Calculated properties

Calculations on NaLi2Sb (space group Fm-3m) with PBEsol yield an εs of 16.2.
With r2SCAN+D3(BJ), we obtain for Ba2Sr4ZrO8 (space group I4/mmm) an εs of 19.3.
Calculations on LaY3O8 (space group Cm) with PBEsol yield an εs of 14.9.
With r2SCAN, we obtain for CsGaAsH (space group P3m1) (on the lattice of CsGaPH) an εs of 10.1.